Within PBEsol on r2SCAN+rVV10 geometries, a freestanding (101)-oriented nonpolar Pbcn Hf0.5Zr0.5O2 thin film with a thickness of 12 cation layers (indexing cell: 4.9 × 5.7 × 5.2 Å, cation order: alternating Hf/Zr planes, adsorbates: none) (remark: not checked against measurements) is found to have a surface energy γ (mean of both faces) of 1.44 J/m², an E − E(bulk monoclinic P21/c) of 452.7 meV per cation, a parent bulk phase energy with the monoclinic (P21/c) bulk set to zero of 146.2 meV per cation and a magnitude of the vacuum potential step across the slab of 0.06 eV. Within r2SCAN+rVV10, a t-HfO2 (101) slab in vacuum (P42/nmc, 5 cation layers) (planes indexed in a 3.6 × 3.6 × 5.2 Å lattice, strained by -1.5% along both in-plane axes, bare surfaces) (remark: not checked against measurements) is found to have a surface energy γ (mean of both faces, relative to the equally strained crystal) of 1.44 J/m², an energy relative to the unstrained bulk monoclinic (P21/c) phase of 526.4 meV per cation, an energy of the corresponding bulk at the same strain with respect to unstrained monoclinic (P21/c) bulk of 136.8 meV per cation and a magnitude of the vacuum potential step across the slab of 0.00 eV. a t-ZrO2 (101) slab in vacuum (P42/nmc, 2 cation layers) (pristine surface, indexed using lattice parameters 3.6, 3.6 and 5.2 Å) was studied in PBEsol on r2SCAN+rVV10 geometries (remark: not checked against measurements), where its surface energy γ (mean of both faces) equals 1.14 J/m², its E − E(bulk monoclinic P21/c) equals 887.1 meV per cation, its parent bulk phase energy with the monoclinic (P21/c) bulk set to zero equals 78.7 meV per cation and its magnitude of the vacuum potential step across the slab equals 0.00 eV.